First-principles data

r²SCAN+rVV10 run on bare (111) face of platinum, reaction Ru(tmm)(CO)3 → Ru(tmm)(CO)2* + CO* (Ru(tmm)(CO)3 = tricarbonyl(trimethylenemethane)ruthenium) at a full inhibitor layer of acetic acid (bound by AcOH → C2H3O2* + ½ H2; 7.2 per nm²), less one molecule per cell,, 1.67 nm² cell (remark: not checked against measurements; a higher saddle may lie on the way; a surface atom is drawn up, over an unknown barrier; from a constrained structure, not a true saddle; includes a rearrangement of the surface; the inhibitors move aside, over an unknown barrier; the top is only an upper limit; the top may be a constrained point on the way into the layer) finished: ΔE‡ relative to the separated reactants = 2.25 eV, transition-state destabilization by the inhibitor (positive if raised), inhibited minus uninhibited surface at their respective best sites = 5.95 eV
rev-vdW-DF2//r²SCAN+rVV10 run on bare Cu(111), reaction HfCl4 → HfCl4* (between the inhibitors) at a full inhibitor layer of p-toluidine (bound by toluidine → C7H8N* + ½ H2; 4.0 per nm²), less one molecule per cell,, 1.48 nm² cell (remark: not checked against measurements; the inhibitors move aside, over an unknown barrier; the top may be a constrained point on the way into the layer) finished: ΔE‡ relative to the separated reactants = 0.25 eV, reaction barrier from the adsorbed state = 0.68 eV
rev-vdW-DF2//r²SCAN+rVV10 run on TiN(100) (clean surface), reaction Ru(tmm)(CO)3 → Ru(tmm)(CO)2* + CO* (Ru(tmm)(CO)3 = tricarbonyl(trimethylenemethane)ruthenium) at a full inhibitor layer of octylphosphonic acid (bound by OctPO3H2 → PC8H18O3* + ½ H2; 5.0 per nm²), 1.78 nm² cell (remark: not checked against measurements; from a constrained structure, not a true saddle) finished: ΔE‡ relative to the separated reactants = 5.40 eV, reaction barrier from the adsorbed state = 5.70 eV, transition-state destabilization by the inhibitor (positive if raised), inhibited minus uninhibited surface at their respective best sites = 5.69 eV
rev-vdW-DF2//r²SCAN+rVV10 run on bare Ru(0001), reaction HfCp(NMe2)3 → Hf(C5H5)(NMe2)2* + NMe2* (HfCp(NMe2)3 = (cyclopentadienyl)tris(dimethylamido)hafnium) at a full inhibitor layer of butyltrihydroxysilane (bound by Si(nBu)(OH)3 → SiC4H11O3* + ½ H2; 5.1 per nm²), less one molecule per cell,, 1.57 nm² cell (remark: not checked against measurements; from a constrained structure, not a true saddle; the reference layer relaxed to a lower form) finished: ΔE‡ relative to the separated reactants = 4.83 eV, reaction barrier from the adsorbed state = 5.44 eV, transition-state destabilization by the inhibitor (positive if raised), inhibited minus uninhibited surface at their respective best sites = 6.61 eV
optB88-vdW//r²SCAN+rVV10 run on a-HfO2 slab with 6.7 surface OH per nm², reaction O-H* + HfCl4 → O-HfCl3* + HCl at a full inhibitor layer of phenylphosphonic acid (bound by PhPO3H2 + OH* → PC6H5O3* + H* + H2O; 3.3 per nm²), less one molecule per cell,, 1.19 nm² cell (remark: not checked against measurements; from a constrained structure, not a true saddle; one patch of a glass that a learned potential made; the true top may be higher) finished: ΔE‡ relative to the separated reactants = -0.52 eV, reaction barrier from the adsorbed state = 1.13 eV, transition-state destabilization by the inhibitor (positive if raised), inhibited minus uninhibited surface at their respective best sites = 0.97 eV
r²SCAN+rVV10 run on methylated amorphous SiO2 with 2.8 Si-CH3/nm² and 1.4 OH/nm² (model of SiOCH), reaction O-[C3H9Si]* + NiCp2 → O-Ni(C5H5)* + [C3H9Si]C5H5 (NiCp2 = bis(cyclopentadienyl)nickel) at a full inhibitor layer of (dimethylamino)trimethylsilane (bound by SiMe3(NMe2) + H* → SiC3H9* + C2H7N; 0.7 per nm²), 1.45 nm² cell (remark: not checked against measurements; an unconfirmed saddle; its electronic state is in doubt; one patch of a glass that a learned potential made; the slab may have a lower form) finished: ΔE‡ relative to the separated reactants = 2.24 eV, reaction barrier from the adsorbed state = 2.82 eV
r²SCAN+rVV10 run on bare (110) face of tungsten, reaction Hf(NMe2)4 → Hf(NMe2)3* + NMe2* (Hf(NMe2)4 = tetrakis(dimethylamido)hafnium) at a full inhibitor layer of butanethiol (bound by BuSH → C4H9S* + ½ H2; 6.1 per nm²), less one molecule per cell,, 1.48 nm² cell (remark: not checked against measurements; from a constrained structure, not a true saddle; the reference layer relaxed to a lower form) finished: ΔE‡ relative to the separated reactants = 4.89 eV, reaction barrier from the adsorbed state = 5.55 eV, transition-state destabilization by the inhibitor (positive if raised), inhibited minus uninhibited surface at their respective best sites = 8.47 eV
rev-vdW-DF2//r²SCAN+rVV10 run on a-Al2O3 slab with 7.2 surface OH per nm², reaction MoCl5 → MoCl4* + Cl* at a full inhibitor layer of FC6H4NH2 (bound by FC6H4NH2 + OH* → C6H5NF* + H2O; 3.6 per nm²), 1.11 nm² cell (remark: not checked against measurements; an unconfirmed saddle; one patch of a glass that a learned potential made; the slab has a lower form) finished: ΔE‡ relative to the separated reactants = 0.64 eV, transition-state destabilization by the inhibitor (positive if raised), inhibited minus uninhibited surface at their respective best sites = 2.05 eV
rev-vdW-DF2//r²SCAN+rVV10 run on bare Mo(110), reaction MoO2Br2 → MoOBr2* + O* at a full inhibitor layer of acetylacetone (enol) (bound by Hacac → C5H7O2* + ½ H2; 3.3 per nm²), 1.54 nm² cell (remark: not checked against measurements; the top may be a constrained point on the way into the layer) finished: ΔE‡ relative to the separated reactants = 0.07 eV, transition-state destabilization by the inhibitor (positive if raised), inhibited minus uninhibited surface at their respective best sites = 5.07 eV
HSE06-D3(BJ)//r²SCAN+rVV10 run on NH2/H-terminated Si(100)-(2×1) (one of each per dimer, all NH2 on the same side of the dimer row), reaction N-H* + RuO4 → N-RuO3(OH)*, 1.18 nm² cell (remark: r2SCAN+rVV10 missed its lab check on barriers) finished: ΔE‡ relative to the separated reactants = 0.32 eV